DFT results

At the r²SCAN+rVV10 level, a metal-ferroelectric-metal stack of (001)-oriented Pca2_1 ZrO2 and Si-terminated WSi2(001) at zero bias (8 cation planes thick, tetragonal WSi2 strained to fit the film, abrupt single-domain model, polarization counted from cubic fluorite, polarized from bottom to top, with one O moved from the film's outermost layer into the electrode at the top interface, one per 53 Å², neutral cell) (remark: not checked against measurements) shows a number of electrons that the defect gives the bottom electrode's own atoms (Bader) of 0.15, a number of electrons that the defect gives the top electrode's own atoms (Bader) of -1.16, a Bader charge of the moved O of -1.59 e and a depth of the moved O past the electrode's first metal plane of 2.11 Å.